DFT results

F atom transfer from adsorbed SiF3I to the Si-terminated Mo3Si(110) surface, leaving SiF2I* was studied in RPBE//rev-vdW-DF2 (remark: not checked against measurements), where its reaction energy with each species adsorbed separately equals -0.81 eV.

cyclo[C(CC)CCC(CH3)(O)CHCH](ads) → CH3C(O)CHCHC(CC)CC(ads) on Ru(10-11) was studied in RPBE//rev-vdW-DF2 (remark: not checked against measurements), where its reaction energy with each species adsorbed separately equals -0.25 eV.

Within RPBE//rev-vdW-DF2, the reaction CH2CN* → CHCN* + H* on Mo(110) (remark: not checked against measurements) is found to have a reaction energy with each species adsorbed separately of -0.18 eV.

Within RPBE//rev-vdW-DF2, dissociation of adsorbed Si2H6 into 2 adsorbed SiH3 on Ir(111) at a Si precoverage of 7.8 nm⁻² (1.03 nm² cell) (remark: not checked against measurements) is found to have a reaction energy with each species adsorbed separately of -1.25 eV.

the elementary step BH3* + * → BH2* + H* on Rh(211) was studied in r2SCAN+rVV10//rev-vdW-DF2 (remark: not checked against measurements; the slab's lower magnetic state isn't used), where its reaction energy with each species adsorbed separately equals -0.47 eV.

Within rev-vdW-DF2, the TaN(10-11) surface reaction Ta(NH3)Cl5* → Ta(NH2)Cl5* + H* (ε phase, N-terminated slab) (remark: this method puts whole depositions too far uphill) is found to have a reaction energy with each species adsorbed separately of 0.39 eV.

Within optB88-vdW//rev-vdW-DF2, the reaction SiClF3* → SiF3* + Cl* on Si-terminated tetragonal WSi2(112) (remark: not checked against measurements) is found to have a reaction energy with each species adsorbed separately of -1.27 eV.

The reaction I* + H* → HI(g) (recombinative desorption) at the two atoms of one dimer (Ge-I and Ge-H) on hydrogen-passivated (2×1) reconstruction of the silicon (001) surface, outside the reaction site (2.36 nm² cell) was studied in RPBE//r2SCAN+rVV10 (remark: not checked against measurements), where its reaction energy with products at infinite separation equals 1.79 eV.

Within rev-vdW-DF2, Zn(C2H5)2F(a) → Zn(C2H5)F(a) + C2H5(a) on the tungsten (110) surface (remark: this method puts whole depositions too far uphill; an adsorbate has partly split) is found to have a reaction energy with each species adsorbed separately of -0.86 eV.

the reaction hfac* → CF2C(O)CHC(CF3)O* + F* on Al-terminated θ-CuAl2(001) (hfac: hexafluoroacetylacetonate) was studied in rev-vdW-DF2 (remark: not checked against measurements; the surface itself rearranges), where its reaction energy with each species adsorbed separately equals -1.74 eV.

The reaction O-H* + Ru(EtCp)(NC4H4) → O-Ru(EtCp)* + pyrrole (Ru(EtCp)(NC4H4) = (ethylcyclopentadienyl)(pyrrolyl)ruthenium) on β-Si3N4(0001) with 6.0 OH and 6.0 NH per nm² (1.50 nm² cell) was studied in ωB97M-V//r2SCAN+rVV10 (remark: not checked against measurements; the slab has a lower form), where its ΔE, separated reactants → adsorbed products equals -0.16 eV, its reaction energy from the separated reactants to the separated products equals 0.99 eV and its desorption energy E_des of the gas-phase product equals 1.15 eV.

The reaction [C4H9O3P]H* + Mo(NtBu)2(NMe2)2 → [C4H9O3P]Mo(NtBu)2(NMe2)* + HNMe2 (Mo(NtBu)2(NMe2)2 = bis(tert-butylimido)bis(dimethylamido)molybdenum) at a full inhibitor layer of butylphosphonic acid (bound by BuPO3H2 + OH* → PC4H10O3* + H2O; 3.4 per nm²), less one molecule per cell, on amorphous SiO2 with 4.1 OH per nm² (1.45 nm² cell) was studied in rev-vdW-DF2//r2SCAN+rVV10 (remark: not checked against measurements; a chelated product may be lower; one patch of a glass that a learned potential made; the slab has a lower form), where its ΔE, separated reactants → adsorbed products equals -1.60 eV and its reaction energy from the separated reactants to the separated products equals -0.38 eV.